[r2SCAN ΔSCF on r2SCAN+rVV10 geometries] monoclinic HfO2(001) after amination, with bridge-bonded NH2 at 3.8 nm⁻² and bridge-bonded OH at 3.8 nm⁻², Cl atom (bonded to Hf; one of 2 alike) of intact adsorbed HfCl4, at a coverage of 0.95/nm² (remark: not checked against measurements; the surface is metastable, as it has a lower form): Cl 2p3/2 BE shift (reference: Cl attached to Hf in HfCl4 vapor) = -2.99 eV, initial-state term of ΔE_B(Cl 2p3/2) relative to Cl attached to Hf in HfCl4 gas = -1.94 eV, final-state relaxation contribution to the Cl 2p3/2 chemical shift from chlorine bonded to hafnium in the free HfCl4 molecule = -1.05 eV
[DFT (PBEsol)] α-cristobalite SiO2(101) with 4.9 single silanols per nm², band of the O-H stretch of weakly hydrogen-bonded OH bonded to Si (the higher in wavenumber of 2 such; 3 modes per cell) at the reacting site before the step O-H* + RuCpEt(CO)2 → O-Ru(C5H5)(CO)2* + C2H6, 1.6 nm² cell (remark: not checked against measurements; rough, from few k-points): IR intensity per cell summed over both in-plane directions = 1200 km/mol